Calculated properties

| Formula | Symmetry | System | Theory | Remark | RPBE dissociative adsorption energy of CH4 (adjacent fragments) [eV] |
|---|---|---|---|---|---|
| CuThSi(0001) surface | P6_3/mmc | - | RPBE | - | -0.75 |
| TbIrSb | F-43m | (110) surface | RPBE | - | 0.31 |
| Al3Ni2La(100) surface | Cmcm | - | RPBE | - | 0.26 |
| HfThSb(001) surface | I4/mmm | - | RPBE | - | -0.14 |
| Al2Th(111) surface | Fd-3m | - | RPBE | on the Th side of (111), nearest to Al and Th | 0.34 |
| IrLaAs(112) surface | I4_1md | - | RPBE | - | 0.05 |
| Cu4RhMg(131) surface | Cmmm | - | RPBE | - | 0.48 |
| NiNd2Ge3(101) surface | Imm2 | - | RPBE | - | 0.43 |